First-principles data

With PBEsol, we obtain for MnFe8Pt3 (space group P2/m) (remark: not the ground state) a bulk modulus of 157 GPa.
With MEAM (force field), we obtain for Co (space group Fm3̄m) a bulk modulus of 195 GPa. In the lab, it shows a bulk modulus of 187 GPa (fcc).
With PET-OMat-S (machine-learned potential), we obtain for the Li-Mg-Hf-Co compound LiMg₃Hf₄Co₆ (space group Pm) a bulk modulus of 104 GPa.
Calculations on Mg₂SnTe₄ (magnesium tin telluride) (space group I4̄2m) with WC (remark: doubtful: the differences between the cells may be largely numerical noise or rounding) yield a bulk modulus of 25 GPa.
With PBEsol, we obtain for MoCo₃B₂ (molybdenum cobalt boride) (space group P6/mmm) a bulk modulus of 309 GPa.
Calculations on Hg₂Mg₂SSe₃ (space group R3m) with PBEsol yield a bulk modulus of 51 GPa.
With HSE06, we obtain for HfFeSi (hafnium iron silicide) (space group P4/nmm) a bulk modulus of 158 GPa.
Calculations on Cd4ZnS5 (space group I-4m2) with BEEF-vdW yield a bulk modulus of 53 GPa.
With PBEsol, we obtain for the Ag-Cu compound Ag₇Cu (space group C2/m) a bulk modulus of 123 GPa.
Calculations on the Al-Pb compound Al₆Pb₅ (space group R3̄c) with r²SCAN yield a bulk modulus of 44 GPa.
With PBEsol, we obtain for the Co-Cu-In compound Co₄CuIn₃ (space group P4/mmm) a bulk modulus of 150 GPa.
With SevenNet-0 (machine-learned potential), we obtain for CsZnInCl₆ (cesium zinc indium chloride) (space group P312) a bulk modulus of 17 GPa.